Computed values

1. ytterbium-doped zinc blende GaN, 16.7 at.% on the cation sublattice, stress-free, one quasi-random Ga40Yb8N48 cell: r2SCAN+rVV10 (remark: not checked against measurements) a lattice parameter 4.596 Å
2. AlN in the flat-layer P6_3/mmc-type hexagonal structure (planarity imposed), 8.33% of cation sites occupied by Sc, clamped to the wurtzite phase's (0001) plane at 0% biaxial strain, one quasi-random Al44Sc4N48 cell: GGA-PBEsol (remark: not checked against measurements) a lattice parameter 3.150 Å, cell length c 4.412 Å
3. wurtzite Al0.67Sc0.33N with B on 8.33% of the cation sites, (0001) film at +3% biaxial strain, one quasi-random Al28Sc16B4N48 cell: r2SCAN+rVV10 (remark: not checked against measurements) a lattice parameter 3.342 Å, cell length c 4.713 Å
4. polar Pca2₁ phase of HfO2 with 6.25 cat.% Y and compensating vacancies on 1.56% of O sites, (001) film at +3% biaxial strain, one quasi-random Hf30Y2O63 cell: DFT-LDA (remark: not checked against measurements) a lattice parameter 5.350 Å, lattice constant b 5.142 Å, cell length c 4.933 Å
5. AlN in the flat-layer P6_3/mmc-type hexagonal structure (planarity imposed), 50% of cation sites occupied by Sc, stress-free, one quasi-random Al24Sc24N48 cell: GGA-PBEsol a lattice parameter 3.499 Å, cell length c 4.324 Å
6. rutile TiO2 supercell (8 formula units) with 1 Sn substituting for Ti, (101) film clamped to the lattice of IrO2, space group P-1, the ideal rutile cell's axes: r2SCAN+rVV10 (remark: not checked against measurements; for one orientation of the dopants) unit cell parameter a 4.638 Å, lattice parameter b 4.474 Å, unit-cell dimension c 2.995 Å, formula unit volume Vfu 31.07 Å³, maximum lattice angle deviation from 90° 1.0 deg
7. NiAs-type ScTe: r²SCAN (remark: without dispersion, so weakly bound layers or chains may lie too far apart) unit-cell parameter a 4.155 Å, cell length c 6.878 Å; vs observed: a = 4.12, c = 6.748 Å (NiAs type, 298 K)
8. zinc blende Al0.67Sc0.33N with In on 2.08% of the cation sites, stress-free, one quasi-random Al31Sc16InN48 cell: GGA-PBEsol (remark: not checked against measurements) a lattice parameter 4.544 Å